| crystal | case | functional | remark | (0/-1) charge transition level above the VBM of monolayer MoS2 [eV] |
|---|---|---|---|---|
| extra hydrogen atom in an interstitial position near the boundary between HfO2 (amorphous) and MoS2 (monolayer) | monolayer MoS2, 0.4 Å from interface 2, O CN = 1 at q = +1, Hf CN = 1 at q = -1 | r²SCAN+rVV10 | one site in one model; a metastable level in HSE06; the same calculation in HSE06 missed its lab check | 1.28 |